Simulation summary

Crystal  Space group  Case  Method  Remark  Result
amorphous indium titanium oxide (In:Ti = 5:1 in atomic ratio) with interstitial hydrogen  -  EF at the CBM, referenced to ½H2  HSE06  a learned potential made the glass; not checked against measurements; single trapped electrons weren't searched, and may be lower in hybrids  standard deviation among samples of the formation energy at the energetically most favorable site, charge +1 0.21 eV; sample-to-sample spread (1σ) in the formation energy at the most stable site for charge -1, taking only the hydride form for charge -1 0.13 eV
a-InZnO (In:Zn = 1:2)  -  H atom (of a hydroxyl; nearest O at 0.975 and 2.99 Å; its O has Zn at 2.01 Å (which has 4 O), Zn at 2.11 Å (4 O), In at 2.21 Å (6 O)) at interstitial H (charge -1; as a hydroxyl; nearest metals In at 2.4 Å, Zn at 2.5 Å, Zn at 2.5 Å, In at 2.6 Å and Zn at 3.4 Å)  r²SCAN  such values missed their lab check, which had only other elements; a learned potential made the glass; it may ionize in a larger cell; metals trap two of the electrons, and in HSE06 such forms are almost never as stable as charge +1  C_Q (e²qQ/h) of ²H 0.275 MHz; EFG tensor asymmetry 0.02
amorphous In-Zn oxide (In:Zn = 1:3)  -  In atom (bonded to 5 O; 2.95 Å from the defect) at an O vacancy holding two H (charge +2; as one H on metal and a hydroxyl; the missing O was bonded to 3 In and 1 Zn; nearest metals Zn at 1.7 Å, In at 2.0 Å, In at 2.6 Å, In at 3.0 Å and In at 3.6 Å)  r²SCAN  not checked against measurements; a learned potential made the glass; without the cell's charged background, about 0.2 eV higher per unit of positive charge; with the core hole its sign may differ  initial-state indium 1s core-electron binding energy minus its mean value in the film without defects 0.66 eV; change in the atom's initial-state In 1s binding energy on introducing the defect 0.59 eV
O vacancy with 2 N in place of 2 O beside it near the interface of Al2O3 on GaN(0001)  -  interface 1 between GaN (Ga face, (0001)) and amorphous Al2O3, 0.8 Å into the Al2O3  HSE06  one site in one model; its depth differs with its charge  M_tot (spin) for charge state -1 1 μB; largest atomic Hirshfeld spin population, on Ga, charge state -1 0.43 μB
formation of [VO(H3SiO4)2(H2O)3]⁺ from [VO(H3SiO4)(OH)(H2O)3]⁺ and H4SiO4 in aqueous solution with release of H2O  -  ligand, in any protonation state: silicate  LC-ωPBE-D3(BJ)/SMD//B3LYP-D4 with no outer waters  not checked against measurements, and ωB97M-V/SMD's mean absolute error on binding constants is 9.3 log units  log K at 25 °C -0.5
α-cristobalite SiO2(101) with a single-silanol density of 4.9 nm⁻²  -  band of the torsion of OH bonded to Si (mixed with the bend of OH bonded to Hf; one mode per cell) at the reacting site after the step O-Hf(C5H5)2Cl* + H2O → O-Hf(C5H5)2(OH)* + HCl (earlier: HfCp2Cl2 binds at O-H and loses Cl as HCl), cell covering 1.6 square nanometres  rev-vdW-DF2  not checked against measurements; the product may have lower forms  infrared intensity I⊥ (per cell, field perpendicular to the surface plane) 0.1 km/mol
gaseous InMe2(dmae)  -  name: (2-dimethylaminoethoxo)dimethylindium  binary-encounter-Bethe (BEB) theory on G0W0 levels//ωB97X-D3(BJ)  not checked against measurements  electron-impact ionisation rate coefficient for Maxwellian electrons at kT = 2 eV 7.7e-16 m³/s; electron-impact ionisation rate coefficient for Maxwellian electrons at kT = 3 eV 5.7e-15 m³/s; electron-impact ionisation rate coefficient for Maxwellian electrons at kT = 5 eV 3.5e-14 m³/s; electron-impact ionisation rate coefficient for Maxwellian electrons at kT = 10 eV 1.8e-13 m³/s
adsorbed Cl atom on Zn-precovered Ru(0001), Zn precoverage 15.7 × 10¹⁴ cm⁻²  -  1.02 nm² of surface per periodic cell  RPBE//rev-vdW-DF2  the same calculation in rev-vdW-DF2 missed its lab check on clean surfaces  energy of adsorption (negative = exothermic) -2.71 eV; ΔΔE_ads vs. clean surface (positive = weaker binding) 0.68 eV
fluorinated ZnO(10-10) in the wurtzite structure, 11.9×10¹⁴ F/cm²  -  ligand transfer F* + BI3 → I* + BFI2, which hands I to a top Zn atom (originally bonded to 4 F and 1 O), simulation cell with a 1.34 nm² cross-section parallel to the surface  r2SCAN+rVV10  not checked against measurements; the surface is metastable, as it has a lower form  adsorption energy of the unreacted molecule (negative = exothermic) -1.51 eV; reaction energy from the separated reactants to the adsorbed products, before desorption -1.64 eV; reaction energy with the surface in its lowest-energy configuration found, separated reactants to separated products -1.67 eV
V_O near the Al2SiO5/GaN(0001) interface  -  interface 1: Ga-polar GaN (0001) vs. amorphous Al2SiO5, site 3.0 Å inside the Al2SiO5, bonded to 1 Al + 1 Si  HSE06  one site in one model; a metastable level; this method missed its lab check; includes rebonding  optical (vertical) defect level for charge +1 → 0, referenced to the valence band edge of GaN 3.45 eV; E_relax after vertical transition (+1 → 0) 1.98 eV; mass-weighted structural difference between the equilibrium geometries in charge states +1 and 0 10.0 amu^½ Å
an NbOI2-type monolayer of HfOBr2  -  relaxed from a polar start  r2SCAN+rVV10  not checked against measurements; it has no polar well; another form is lower than the polar one  zone-center VBM energy with the top-side vacuum level set to zero -7.055 eV; Γ-point CB edge position vs. top vacuum level -4.367 eV
otherwise H-covered Si0.5Ge0.5(001)-2×1  -  band of the rock of GeH3 bonded to Si (mixed with the motion of the slab's own bonds; 4 modes per cell) at the reacting site after the step Ge2H6(g) → GeH3* + GeH3* (at the two atoms of one dimer (bare Si and bare Si)), 2.5 nm² cell  rev-vdW-DF2  the product may have lower forms  intensity-weighted average harmonic wavenumber 452 cm^-1
antipolar o-HfO2 (Pbca) with 6.25% La cation substitution compensated by 1.56% vacancies on the O sublattice  -  polar-phase (111) in-plane lattice, ε∥ = +3%, this phase in its lowest-energy epitaxial orientation, single quasirandom Hf30La2O63 supercell  r2SCAN+rVV10  not checked against measurements  relative energy (polar Pca2_1 film = 0) -14.0 meV per formula unit
Si2CN4  Aea2, no. 41  iridium on the silicon site  r2SCAN with HSE06 band edges  spin-orbit coupling matters here, and is left out; less sure for a partly filled d or f shell; a charge may not be stable; the carriers may be the host's own; the host's gap may be too narrow  (+1/+2) level relative to the valence band maximum 0.20 eV; (+1/+2) level's depth below the conduction band minimum 5.57 eV
amorphous In-Ga-Zn oxide (In:Ga:Zn = 2:1:2)  -  In atom (bonded to 6 O at 2.14 to 2.29 Å), defect-free, quenched sample 7  r2SCAN with semicore states  such values missed their lab check, which had only other elements; a learned potential made the glass  ¹¹⁵In C_Q 97 MHz
decomposition of WCl5* to WCl4* + Cl* over silicon-terminated tetragonal WSi2(112) with preadsorbed hydrogen (7.2 atoms/nm²)  -  1.24 nm² of surface per periodic cell  rev-vdW-DF2  the surface itself rearranges; the layer rearranges into a higher form than its reference, and a lower one may exist  dTS(W-Cl), breaking bond 3.51 Å; ν‡ (magnitude of the imaginary frequency, fixed slab) 33 cm^-1; q_ads(TS), net Bader charge -1.55 e; zero-point energy correction to the forward activation energy -0.01 eV
a-HfO2 on monolayer WSe2  -  O dangling bond (backed by one Hf) (charge +1; 0.3 Å into the amorphous HfO2 from the interface; nearest its centre are O at 0.0 Å, Se at 1.7 Å and Hf at 2.1 Å) in a stack  PBEsol on HSE06+D3(BJ) geometries  atoms' shifts narrowly missed their lab check; one small model of the interface; includes a wider rearrangement of the stack; atoms move off their sites  defect-induced initial-state O 1s CLS of a single atom at 0.0 Å from the centre of the defect 1.80 eV; defect-induced initial-state Se 3d CLS of a single atom at 1.7 Å from the centre of the defect 2.07 eV; defect-induced initial-state Hf 4f CLS of a single atom at 2.1 Å from the centre of the defect 0.99 eV; defect-induced O 1s core-level binding energy shift (initial-state approximation, mean of 2 atoms at 2.9 Å from the defect centre) 0.21 eV; defect-induced initial-state O 1s CLS of a single atom at 3.0 Å from the centre of the defect 0.34 eV; defect-induced initial-state O 1s CLS of a single atom at 3.4 Å from the centre of the defect 0.25 eV
a-InGaO (In:Ga = 1:5)  -  O atom (neighbours Ga at 1.83 Å (which has 4 O), Ga at 1.87 Å (4 O), Ga at 1.89 Å (4 O)), pristine, quenched model 4, 1 eV broadening, energies calibrated against the measured ZnO peak  r2SCAN with a full core hole  not checked against measurements; a learned potential made the glass  absolute height of the 1st of 4 peaks in the oxygen K-edge absorption spectrum 1.58 Mb; O K-edge XAS peak cross-section (peak 2 of 4) 0.73 Mb; photoabsorption cross-section σ at the 3rd of 4 O K-edge peaks 0.42 Mb; absolute height of the 4th of 4 oxygen K-edge XAS peaks 0.44 Mb
a bilayer of HfSSe (S-Hf-Se from the bottom) on SnS2 in AbC BcA stacking  -  sites lettered from the bottom, anions in capitals, strained to a common lattice  LDA  not checked against measurements  total energy relative to the AbC AbC-stacked bilayer 24.10 meV per unit cell; vertical separation between the closest atomic planes of neighboring layers 2.936 Å; electrostatic potential jump from the vacuum below to the vacuum above 63.5 mV; rigid-layer shear mode frequency 12.2 cm^-1; LB mode frequency (rigid-layer approximation) 31.1 cm^-1
cubic BAs  F-43m  Si on As's site next to interstitial H, charge 0, atom: B with 1 Si at 2.00 Å and 3 As at 2.06 to 2.08 Å, 2.0 Å from the defect  r2SCAN ΔSCF  such values missed their lab check, which had only other elements; one k-point can split like atoms by about 0.3 eV  B 1s core-level shift relative to the perfect crystal -0.55 eV; initial-state component of the boron 1s XPS chemical shift, referenced to the defect-free host -0.61 eV; final-state relaxation contribution to the B 1s BE shift from the perfect-lattice value 0.06 eV
Nb2O5 in the amorphous state  -  one H2O molecule, single-cell bottleneck, center-to-nearest-atom distance 2.38 Å in the pristine glass, closest approach 1.65 Å between H and O  PBE0-D3(BJ) on r2SCAN+rVV10 geometries  not checked against measurements; a learned potential made the glass; bonds of the glass change; for the intact gas, which may also react with the glass; a lower path may be missing  ETS − E_gas for permeation (TS: highest point of the easiest path through the glass, gas: free-gas reference state) -0.33 eV; diffusion energy barrier ΔE_diff (top of the easiest pathway through the glass, with the lowest-energy site as zero) 1.05 eV
bare Mo(110)  -  band of the antisymmetric C-H stretch of CH3 bonded to three Mo (one mode per cell) at the reacting site before the step Me* → CH2* + H* (earlier: Me is adsorbed alone), 1.1 nm² cell  r2SCAN+rVV10  not checked against measurements  infrared intensity I⊥ (per cell, field perpendicular to the surface plane) 0.0 km/mol
Zn on the Sn site with a neighbouring S vacancy in a free-standing 1T-SnS2 monolayer  -  -  r2SCAN+rVV10  not checked against measurements  formation energy when neutral (from hcp Zn, α-Sn and α-S) 1.48 eV
clean Y2O3(111) surface of the bixbyite phase  -  ligand transfer O* + SiF4 → O-SiF3* + F*, which hands F to a top Y atom (originally bonded to 5 O), simulation cell with a 1.94 nm² cross-section parallel to the surface  rev-vdW-DF2//r2SCAN+rVV10  not checked against measurements; the ligand ends on another atom  energy change from the separated reactants to the product -2.60 eV
β-Si3N4(0001) with respective NH2 and NH surface densities of 6.0 and 6.0 nm⁻²  -  reaction N-H* + InCl3 → N-InCl2* + HCl (first ligand exchange), calculated in a cell of 1.50 square nanometers  transition-state theory on rev-vdW-DF2//r2SCAN+rVV10  r2SCAN+rVV10 missed its lab check on barriers; the products lie above the transition state  base-10 log of the elementary-step rate constant, in s⁻¹, from the adsorbed initial state at 100 °C 2.4; base-10 log of the elementary-step rate constant, in s⁻¹, from the adsorbed initial state at 200 °C 4.4; base-10 log of the elementary-step rate constant, in s⁻¹, from the adsorbed initial state at 300 °C 5.7; base-10 log of the elementary-step rate constant, in s⁻¹, from the adsorbed initial state at 400 °C 6.6
gas-phase protonolysis CrO2Cl2 + (CH3)2NNH2 → CrO2(CH3N(CH3)NH)Cl + HCl  -  -  transition-state theory with Eckart tunneling on CCSD(T)//ωB97X-D3(BJ)  the same calculation in ωB97M-V missed its lab check on rates; part of the path wasn't followed, so the barrier may be higher; its basis overbinds saddles with such heavy atoms, so the barrier is probably too low  decadic logarithm of the reaction rate constant in cm³ per molecule per second at 100 °C in the high-pressure limit -17.6; decadic logarithm of the reaction rate constant in cm³ per molecule per second at 200 °C in the high-pressure limit -17.2; decadic logarithm of the reaction rate constant in cm³ per molecule per second at 300 °C in the high-pressure limit -16.9; decadic logarithm of the reaction rate constant in cm³ per molecule per second at 400 °C in the high-pressure limit -16.7
single Co adatom at a close-packed step of Ir(100)  -  -  GGA-PBEsol  -  energy at the lower step edge relative to the terrace -0.306 eV
wurtzite GaN  -  complex of hydrogen at an interstitial site and manganese on the gallium site, charge +1, spin 2, about Cs symmetry, nucleus: Ga with 4 N at 1.94 to 2.02 Å, 4.45 Å from the atom with the most spin  HSE06  the isotropic part lacks core polarization  isotropic hf interaction constant a of ⁶⁹Ga 18.2 MHz; Ga-69 dipolar hyperfine constant A_dip (A∥ = A_iso + 2A_dip) 1.88 MHz
V_O with added N near the a-HfO2/a-SiO2 interface  -  at a depth of 1.5 Å in amorphous SiO2 from interface 1  HSE06  one site in one model; shallow levels aren't counted  lowest-formation-energy charge state with the Fermi level at the valence band edge of amorphous HfO2 1 e; stable charge state at the CBM of amorphous HfO2 -1 e
RuTi  Pm-3m, no. 221  vacancy-mediated migration of niobium, substitutional on the Ti site, paired with V_Ti  PBEsol on r2SCAN geometries  the same calculation in r2SCAN missed its lab check  extrinsic diffusion activation energy (fixed vacancy concentration) 2.88 eV
α-Al2O3  R-3c, no. 167  complex of hafnium on the aluminum site and chlorine on the oxygen site, charge +1, spin 1/2, about C1 symmetry, nucleus: Hf with 5 O at 2.00 to 2.22 Å and 1 Cl at 2.37 Å, part of the defect and with the most spin  PBEsol on HSE06 geometries  hardly checked against measurements for such a metal; the orbital term is left out, and may be large; the isotropic part lacks core polarization  ¹⁷⁷Hf isotropic hyperfine parameter a_iso -19.2 MHz; axial part (A∥ − A_iso)/2 of the ¹⁷⁷Hf hyperfine tensor -18.3 MHz
wurtzite Al0.67Sc0.33N(0001) capacitor with short-circuited Pt(111) electrodes  -  8 cation planes thick, ordered alloy with zigzag chains of the rarer cation, fcc Pt strained to fit the film, abrupt single-domain model, with 1 N removed and 1 O added for each outermost cation at its top interface, polarized toward the top interface  r2SCAN+rVV10  not checked against measurements; a band edge is near the Fermi level in r2SCAN+rVV10, so carriers may spill into the film  through-thickness electric field in the film (positive along P, negative against it) -9.6 MV/cm